Computed values

crystal  space group  method  remark  result
Na3V(SO4)3  P-1  r²SCAN+U  -  net spin moment 0.1 μB/atom
Sc2MgPd4Sn  R-3m  r2SCAN  metallic, and in good metals electrons carry most of the heat  Pugh's ductility index (B/G) 2.92; longitudinal sound velocity vL 4.77 km/s; shear wave velocity 2.31 km/s; vm 2.60 km/s; θD 300 K; amorphous limit of the lattice thermal conductivity 0.79 W/mK
Ba6Sb3O2  I4/mmm  r²SCAN+rVV10  -  modulus of rigidity (G) 15.4 GPa; elastic modulus (E) 40.5 GPa; Poisson's ratio σ 0.32; mass per unit volume 5.22 g/cm³; hydrostatic bulk modulus 36.7 GPa; Ranganathan–Ostoja-Starzewski anisotropy index 0.82
CaGeVO5  C2/c  HSE06  -  calculated Eg^dir 2.43 eV